DFT results

MACE-MPA-0 (machine-learned potential) gives Ba3Pb5Si4O16 (Pm) (remark: doubtful: the cell and its end members may not have kept one structure) a mixing energy relative to Ba2SiO4 and Pb2SiO4 in the Pnma structure of -12.79 meV per atom.
PBEsol gives Ba7PbSi4O16 (Pm) a mixing energy relative to Ba2SiO4 and Pb2SiO4 in the Pnma structure of 2.774 meV per atom.